Calculated properties

Within r2SCAN, monoclinic Sr$_{10}$Ni$_5$O$_{19}$ (C2/m, no. 12) is found to have a bulk modulus of 124 GPa.
Within r2SCAN, the (107) surface of Fe2Co3 (I4/mmm) is found to have a surface energy of 2.81 J/m2.
The (010) facet of monoclinic beryllium sulphide (BeS) (Cc, no. 9) was studied in r2SCAN, where its surface energy equals 0.50 J/m2.
orthorhombic Sc$_3$IrS$_6$ (Fdd2, no. 43) was studied in r²SCAN+rVV10, where its shear modulus equals 36 GPa and its Young's modulus equals 92 GPa.
Within r2SCAN, tetragonal Rb$_3$Nb$_8$O$_{12}$ (I4/mmm, no. 139) is found to have a magnetic moment of 0.00 μB/atom.
Within PBEsol, the tetragonal Zr$_4$NiGe(001) surface (I422, no. 97) (spin polarization neglected) is found to have a surface energy of 1.95 J/m2.
Within DD-RSH-CAM with spin-orbit coupling, tetragonal CdBe$_4$Te$_5$ (P$\bar{4}$m2, no. 115) is found to have a calculated excess of the least direct gap over the band gap by DD-RSH-CAM of 0.00 eV.
Within r2SCAN, the (001) surface of Pt14CuGe (P-1) is found to have a surface energy of 1.54 J/m2.
monoclinic Zn$_9$GeF$_{20}$ (C2/m, no. 12) was studied in derived from HSE06, and from the study of self-trapping (r²SCAN, with the carrier's self-interaction removed), with any spin-orbit correction, where its calculated band gap, with any spin-orbit shift, less the depth of the self-trapped hole's level equals 1.35 eV.
trigonal Ba$_9$V$_4$Sb$_2$O$_{24}$ (P$\bar{3}$m1, no. 164) was studied in r2SCAN, where its volume equals 16.4 Å³/atom.
tetragonal Ta$_2$WAu (P4/nmm, no. 129) was studied in r2SCAN, where its shear modulus equals 72 GPa and its Young's modulus equals 195 GPa.
Within HSE06+D3, tetragonal silver metaborate (AgBO$_2$) (I$\bar{4}$2d, no. 122) is found to have a calculated band gap of 2.93 eV.
Within r2SCAN, delta-lithium metaaluminate is found to have a density of 3.53 g/cm³, an energy above competing phases of 32 meV/atom and a cohesive energy of 5.65 eV/atom. Measurements on it find a density of 3.51 g/cm³ (δ).
the rhombohedral Zr$_2$WOs$_3$(0001) surface (R$\bar{3}$m, no. 166) was studied in r2SCAN, where its work function equals 3.31 eV.
Within r²SCAN+rVV10, monoclinic PbLaBi$_{10}$OSe$_8$ (Cm, no. 8) is found to have a volume of 30.1 Å³/atom.
Within r²SCANh, hexagonal KNbTe$_2$ (P6$_3$/mmc, no. 194) is found to have a calculated least direct gap of 1.16 eV, a calculated band gap with spin-orbit coupling of 1.03 eV, a density of 5.72 g/cm³ and an energy above competing phases of 50 meV/atom.
Within r2SCAN, the pyrochlore Tl$_2$Ge$_2$O$_7$(211) surface (remark: may be polar) is found to have a surface energy of 1.33 J/m2.
Within r2SCAN, cubic NaCu$_3$Pd$_4$O$_{12}$ (Im$\bar{3}$, no. 204) is found to have a volume of 10.2 Å³/atom.
MgAl2O4 (P3m1) was studied in r2SCAN, where its formation energy equals -3.23 eV/atom. When MgAl2O4 (Fd-3m) is measured, the formation enthalpy is -2310.4 kJ/mol (298 K).
orthorhombic CaYScO$_4$ (Pnma, no. 62) was studied in r2SCAN, where its density equals 4.44 g/cm³, its energy above competing phases equals 35 meV/atom and its cohesive energy equals 6.73 eV/atom.
tetragonal La$_2$Sc$_2$Si$_2$B (I4/mmm, no. 139) was studied in r2SCAN, where its calculated band gap equals 0.00 eV.
the rhombohedral BaSr$_4$O$_5$(10$\bar{1}$4) surface (R$\bar{3}$m, no. 166) was studied in r2SCAN, where its semilocal ionisation energy equals 2.63 eV and its semilocal electron affinity equals -0.80 eV.
tetragonal KIrO$_4$ (I4$_1$/a, no. 88) was studied in r2SCAN, where its density equals 4.81 g/cm³, its energy above competing phases equals 102 meV/atom and its cohesive energy equals 4.15 eV/atom.
Within r2SCAN, cubic Ni$_2$Zn$_3$Si (Fd$\bar{3}$m, no. 227) is found to have a bulk modulus of 152 GPa.
hexagonal CaYCuAs$_2$ (P6$_3$mc, no. 186) was studied in r2SCAN, where its density equals 5.19 g/cm³, its energy above competing phases equals 25 meV/atom and its cohesive energy equals 4.44 eV/atom.
Within RPBE, the tetragonal Fe$_3$CuAl$_4$(001) surface (P4/mmm, no. 123) is found to have an adsorption energy of H by RPBE of -0.31 eV.
hexagonal ZrPt$_3$ (P6$_3$/mmc, no. 194) was studied in r2SCAN, where its density equals 17.25 g/cm³, its energy above competing phases equals -135 meV/atom, its cohesive energy equals 6.80 eV/atom and its states at Fermi level equals 0.14 per eV per atom.
Within r2SCAN, MgAs2N4 (R-3) is found to have a shear modulus of 62 GPa and a Young's modulus of 164 GPa.
Within r²SCAN+rVV10, rhombohedral Bi$_8$Mo$_7$Se$_{12}$S$_{14}$ (R3, no. 146) is found to have a density of 6.15 g/cm³, an energy above competing phases of 16 meV/atom and a cohesive energy of 4.05 eV/atom.
the spinel ZnSc$_2$Se$_4$(100) surface was studied in r²SCAN+rVV10 (remark: may be polar), where its surface energy equals 0.78 J/m2.
α-aluminium oxide (R$\bar{3}$c, no. 167) was studied in PBE0, where its calculated band gap equals 8.90 eV. In the lab, it shows a band gap of 9.25 eV (sapphire).
Within r2SCAN, a neutral N vacancy in Sc3Zr5N8 (R-3m) is found to have a change of the net moment by a vacancy of 0.00 μB.